DFT results

Formula	Space group	System	Theory	Result
NbSTe	R3m	-	LDA	D(E) averaged from about 0.2 eV below to about 0.2 eV above EF 0.962 states/eV per atom; average Fermi velocity 2.226 10⁵ m/s
W2VCN2	Amm2	(010) slab, 8.5 Å film	PBEsol	D(E) averaged from about 0.2 eV below to about 0.2 eV above EF 0.455 states/eV per atom